With RPBE//rev-vdW-DF2, we obtain for the elementary step CH₃NHCCH₂* + * → CH₂CNHCH₂* + H* on Ru(0001) (remark: not checked against measurements) a reaction energy relative to isolated adsorbed species, without coadsorbate interactions of -0.01 eV.
Calculations on the aqueous reaction CH3C(O)OOH + H14F2Si10 (SMILES F[Si]1(F)[SiH]2[SiH2][SiH]3[SiH2][SiH]([SiH2]2)[SiH2][SiH]1[SiH2]3) → CH3COOH + H14F2OSi10 (SMILES F[Si]1(F)O[SiH]2[SiH2][SiH]3[SiH2][SiH]([SiH2]2)[SiH2][SiH]1[SiH2]3) (1 mol dm⁻³ in pure water, undissociated forms, no explicit solvent) with ωB97M-V/C-PCM//B3LYP-D4 (remark: checked against only a few measurements) yield a Gibbs free energy of reaction at 25 °C of -522.6 kJ/mol.
With r2SCAN + Kubo-Greenwood on PBEsol geometries, we obtain for disorder due to antisite defects in nickel monoaluminide [Pm3̄m] (long-range order parameter S = 0.75, with 1 fully ordered and 0 fully disordered, static lattice, directionally averaged) (remark: not checked against measurements) a residual electrical resistivity of 38.1 uOhm cm.
Calculations on the reaction Al(acac)Cl2* → Al(acac)Cl* + Cl* on Al-terminated θ-CuAl2(001) (acac: acetylacetonate) with rev-vdW-DF2 (remark: this method puts whole depositions too far uphill; an adsorbate has partly split; the surface itself rearranges) yield a reaction energy relative to isolated adsorbed species, without coadsorbate interactions of -0.05 eV.